Simulation summary

NiCu2Al in P4/mmm, Hg substituting for Al, 1 in 8 by HSE06 hybrid DFT => mean density of states in a window of roughly ±0.4 eV centred on EF 0.322 states/eV per atom
MgLaAgSi₂ in #119, neutral vacancy on the Ag sublattice, supercell size: 25 atoms by HSEsol => mean density of states in a window of roughly ±0.4 eV centred on EF 0.305 states/eV per atom
Ca₆LaTe₈ in #139, neutral vacancy on the Te sublattice (5-fold site), supercell size: 30 atoms by HSE06 hybrid DFT => mean density of states in a window of roughly ±0.4 eV centred on EF 0.000 states/eV per atom
Zr₆SiSb₂ in #157, neutral antisite Sb on the Zr sublattice (11-fold site), supercell size: 27 atoms by r2SCAN+SOC (remark: doubtful: the average over energy may be far from the value at the Fermi level itself, and can even change the other way) => mean density of states in a window of roughly ±0.4 eV centred on EF 0.513 states/eV per atom
Ti₄Cr₂C₃N₃ in #156, neutral antisite Cr on the Ti sublattice (site 4 of 4), supercell size: 48 atoms by HSE06 hybrid DFT => mean density of states in a window of roughly ±0.4 eV centred on EF 0.143 states/eV per atom, degree of spin polarisation around EF -31.78 %, net magnetic moment of the simulation cell (spin only) 23.87 μ_B, largest local magnetic moment (spin contribution) 2.629 μ_B
Sc₄PtAu₃ in #47, neutral antisite Au on the Sc sublattice (next to 6 Au, 2 Pt and 6 Sc), supercell size: 32 atoms by DFT (PBEsol) => mean density of states in a window of roughly ±0.4 eV centred on EF 0.649 states/eV per atom
VTaCSi in P-3m1 by HSE06 hybrid DFT => mean density of states in a window of roughly ±0.4 eV centred on EF 0.298 states/eV per atom
Pd₃Ni₇ in #187, Fe on the Ni site (site 2 of 4), 4.76% Fe-doped by DFT (PBEsol) => mean density of states in a window of roughly ±0.4 eV centred on EF 1.520 states/eV per atom, degree of spin polarisation around EF -55.92 %, net magnetic moment of the simulation cell (spin only) 17.92 μ_B, largest local magnetic moment (spin contribution) 2.833 μ_B
TiNb₂Mo₄Al in #166, Re on the Mo site (14-fold site), 1 out of 16 by DFT (PBEsol) => mean density of states in a window of roughly ±0.4 eV centred on EF 0.930 states/eV per atom
Ti₆NbBi in #38 by HSE06 hybrid DFT => mean density of states in a window of roughly ±0.4 eV centred on EF 0.715 states/eV per atom, G_Hill 44.23 GPa, Young's modulus E in the Hill approximation 118.5 GPa, Hill-averaged Poisson ratio 0.339, speed of sound (longitudinal, polycrystalline) 5.165 km/s, polycrystalline shear wave velocity 2.548 km/s
Sn₄S₅Te₃ in #156 by r2SCAN+D3(BJ) => mean density of states in a window of roughly ±0.4 eV centred on EF 0.251 states/eV per atom
Ti10BC5Si4 in P2/m by r2SCAN+D3(BJ)-ATM => mean density of states in a window of roughly ±0.4 eV centred on EF 0.319 states/eV per atom